crystal  symmetry  theory  result
rubidium potassium tungsten chloride Rb₂KWCl₈  P1̄, No. 2  r2SCAN+U+rVV10  mean Bader effective charge QB of Rb 0.87 e; mean Bader effective charge QB of K 0.87 e; mean Bader effective charge QB of W 2.38 e; mean Bader effective charge QB of Cl -0.62 e
scandium nickel arsenide ScNiAs₂  I4/mmm, No. 139  r²SCAN  4p orbital population per As atom (occupied states) 3.7; normalized first moment of the occupied As 4p projected density of states about EF -3.94 eV